Calculated properties

Formula; System; Theory; Remark; Result
gas-phase reaction SiI3N(C(CH3)(NCH(CH3)2))(CH(CH3)2) → SiI2N(C(CH3)(NCH(CH3)2))(CH(CH3)2) + I; -; rev-vdW-DF2//PBE0-D3(BJ); -; enthalpy of reaction at 298 K 229.4 kJ mol⁻¹
gas-phase reaction W(OEt)6 → W(OH)(OEt)5 + C2H4; -; ωB97M-V//PBE0-D3(BJ); not checked against measurements; "enthalpy of reaction at 298 K 69.4 kJ mol⁻¹; Gibbs free energy of reaction at 298 K and 1 bar 18 kJ mol⁻¹; Gibbs free energy of reaction at 500 K and 1 bar -19 kJ mol⁻¹; Gibbs free energy of reaction at 700 K and 1 bar -55 kJ mol⁻¹"
the gas-phase oxidative addition NbCp(CO)3 + H2 → NbH2Cp(CO)3; -; ωB97M-V//ωB97X-D3(BJ); this method missed its lab check on transition metals' reaction enthalpies; "ΔH_rxn at 298 K -91.6 kJ mol⁻¹; reaction Gibbs energy Δ_rG at 100 °C and 1 bar -46.5 kJ mol⁻¹; reaction Gibbs energy Δ_rG at 200 °C and 1 bar -34.1 kJ mol⁻¹; reaction Gibbs energy Δ_rG at 300 °C and 1 bar -21.7 kJ mol⁻¹; reaction Gibbs energy Δ_rG at 400 °C and 1 bar -9.4 kJ mol⁻¹"
the gas-phase reaction VEt4 + NH3 → VEt3(NH2) + C2H6; -; CCSD(T)//PBE0-D3(BJ); not checked against measurements; enthalpy of reaction at 298 K -113.0 kJ mol⁻¹
vapor-phase ligand metathesis of SnCl₂ with AlH₃ giving SnHCl and AlH₂Cl; -; ωB97M-V//ωB97X-D3(BJ); not checked against measurements; "ΔH_rxn at 298 K -16.5 kJ mol⁻¹; reaction Gibbs energy Δ_rG at 100 °C and 1 bar -22.0 kJ mol⁻¹; reaction Gibbs energy Δ_rG at 200 °C and 1 bar -23.6 kJ mol⁻¹; reaction Gibbs energy Δ_rG at 300 °C and 1 bar -25.2 kJ mol⁻¹; reaction Gibbs energy Δ_rG at 400 °C and 1 bar -26.8 kJ mol⁻¹"
gas-phase reaction Al(C2H5)I2 → AlHI2 + C2H4; -; r2SCAN+rVV10//PBE0-D3(BJ); the same calculation in ωB97M-V missed its lab check; enthalpy of reaction at 298 K 140.0 kJ mol⁻¹
gas-phase reaction HfI4 + C6H5OH → Hf(OC6H5)I3 + HI; "second reactant: a molecular model of a phenolic hydroxyl; surface modeled: an oxidised carbon mask, or a resist"; PW6B95-D3(BJ)//ωB97X-D3(BJ); not checked against measurements; ΔH_rxn at 298 K -12.9 kJ mol⁻¹
gas-phase reaction AlBr3 + HF → AlFBr2 + HBr; -; PBE0-D3(BJ); -; "enthalpy of reaction at 298 K -14.9 kJ mol⁻¹; reaction entropy change at 298 K, 1 bar 13 J/(mol K)"
gas-phase reaction GeI4 + H2O → GeI3(OH) + HI; -; ωB97M(2)//PBE0-D3(BJ); not checked against measurements; enthalpy of reaction at 298 K 47.0 kJ mol⁻¹
the gas-phase ligand exchange WOCl4 + Al(N(CH3)2)3 → WO(N(CH3)2)Cl3 + Al(N(CH3)2)2Cl; -; ωB97M-V//ωB97X-D3(BJ); not checked against measurements; "ΔH_rxn at 298 K -110.3 kJ mol⁻¹; reaction Gibbs energy Δ_rG at 100 °C and 1 bar -121.0 kJ mol⁻¹; reaction Gibbs energy Δ_rG at 200 °C and 1 bar -123.5 kJ mol⁻¹; reaction Gibbs energy Δ_rG at 300 °C and 1 bar -125.9 kJ mol⁻¹; reaction Gibbs energy Δ_rG at 400 °C and 1 bar -128.3 kJ mol⁻¹"
gas-phase reaction Zn(C2H5)I → ZnHI + C2H4; -; RPBE//PBE0-D3(BJ); not checked against measurements; enthalpy of reaction at 298 K 91.1 kJ mol⁻¹
gas-phase reaction SnMe3(OiPr) → SnMe3(OH) + propene; -; PBE0-D3(BJ); not checked against measurements; "enthalpy of reaction at 298 K 68.3 kJ mol⁻¹; reaction entropy change at 298 K, 1 bar 184 J/(mol K)"
the gas-phase reaction ZnMe(OiPr) → ZnMe(OH) + propene; -; ωB97M(2)//PBE0-D3(BJ); not checked against measurements; enthalpy of reaction at 298 K 57.9 kJ mol⁻¹
AlCl₃ + SiCl₂ → Al(SiCl₃)Cl₂ (insertion, gas phase); -; CCSD(T)//ωB97X-D3(BJ); -; ΔH_rxn at 298 K -83.6 kJ mol⁻¹
gas-phase reaction PtCl2(CO)2 → PtCl2(CO) + CO; -; r2SCAN-D4//PBE0-D3(BJ); not checked against measurements; enthalpy of reaction at 298 K 188.5 kJ mol⁻¹
gas-phase reaction Ta((CH3)3CN)(N(CH3)2)3 → Ta((CH3)3CN)(N(CH3)2)2 + N(CH3)2; -; ωB97M(2)//PBE0-D3(BJ); not checked against measurements; enthalpy of reaction at 298 K 390.6 kJ mol⁻¹
gas-phase reaction Fe(hfac)3 + H2O → Fe(OH)(hfac)2 + Hhfac; hfac: hexafluoroacetylacetonato; PBE0-D3(BJ); "not checked against measurements; a ground state's spin is unsure"; "enthalpy of reaction at 298 K 69.4 kJ mol⁻¹; reaction entropy change at 298 K, 1 bar 69 J/(mol K)"
gas-phase reaction of TaCl₅ with (CH₃)₂NNH₂ to form Ta(CH₃N(CH₃)NH)Cl₄ by proton transfer and HCl elimination; -; ωB97M-V//ωB97X-D3(BJ); this method missed its lab check on transition metals' reaction enthalpies; "ΔH_rxn at 298 K -33.3 kJ mol⁻¹; reaction Gibbs energy Δ_rG at 100 °C and 1 bar -24.4 kJ mol⁻¹; reaction Gibbs energy Δ_rG at 200 °C and 1 bar -22.0 kJ mol⁻¹; reaction Gibbs energy Δ_rG at 300 °C and 1 bar -19.8 kJ mol⁻¹; reaction Gibbs energy Δ_rG at 400 °C and 1 bar -17.7 kJ mol⁻¹"
gas-phase reaction Sn(hmds)2 + H2O → Sn(hmds)(OH) + SiMe3(NHSiMe3); hmds: bis(trimethylsilyl)amido; ωB97M-V//PBE0-D3(BJ); not checked against measurements; "enthalpy of reaction at 298 K -29.3 kJ mol⁻¹; Gibbs free energy of reaction at 298 K and 1 bar -52 kJ mol⁻¹; Gibbs free energy of reaction at 500 K and 1 bar -69 kJ mol⁻¹; Gibbs free energy of reaction at 700 K and 1 bar -86 kJ mol⁻¹"
the gas-phase silylation WF6 + Si2H6 → W(SiH3)F5 + SiH3F; -; r2SCAN-D4//ωB97X-D3(BJ); not checked against measurements; ΔH_rxn at 298 K 55.4 kJ mol⁻¹
gas-phase reaction Al(EtCp)(CH3)2 → AlH(CH3)2 + cyclo[C(CHCH3)CHCHCHCH]; -; RPBE//PBE0-D3(BJ); the same calculation in ωB97M-V missed its lab check; enthalpy of reaction at 298 K 116.7 kJ mol⁻¹
gas-phase reaction SnH3(NEtMe) → SnH4 + MeN=CHMe; -; CCSD(T)//PBE0-D3(BJ); not checked against measurements; enthalpy of reaction at 298 K 60.1 kJ mol⁻¹
gas-phase reaction Sn(OEt)4 → Sn(OH)(OEt)3 + C2H4; -; r2SCAN-D4//PBE0-D3(BJ); not checked against measurements; enthalpy of reaction at 298 K 64.1 kJ mol⁻¹
gas-phase reaction Ir(thd)(chd) + H2 → IrH(chd) + Hthd; chd: 1,3-cyclohexadiene, thd: 2,2,6,6-tetramethyl-3,5-heptanedionato; r2SCAN-D4//PBE0-D3(BJ); not checked against measurements; enthalpy of reaction at 298 K 161.3 kJ mol⁻¹